Crystal  Symmetry  Case  Method  Remark  Maximum zone-center phonon frequency (no LO-TO splitting) [cm-1]
WPt  Pmma  -  HSE  without LO-TO splitting  192
GaBr2I  C2/m  at 1 GPa  DFT-LDA  without LO-TO splitting  313